PET-OMat-S (machine-learned potential) run on Nb3Ta2HfN6 (P-6m2) finished: formation energy = -1.20 eV/atom
SG4 run on Sb2AlNAs2 (P3m1) finished: atomic volume = 22.2 Å^3/atom
PET-OMat-S (machine-learned potential) run on MoCoF6 (R-3) (remark: not the ground state) finished: atomic volume = 14.5 Å^3/atom
PBEsol run on PtAg2In (I-4m2) (remark: doubtful: it relaxed to a cell whose proportions differ from the given one's by over 8%; without LO-TO splitting) finished: top zone-centre optical mode = 173 1/cm